Computed values

We ran RPBE-D3//r²SCAN+rVV10 on F2 adsorbed on bare α-quartz SiO2(0001) with siloxane-bridge termination (molecular adsorption, coverage 0.70 nm⁻²) (remark: not checked against measurements) and found that its E_ad (negative values indicate attraction to the surface) is -0.06 eV.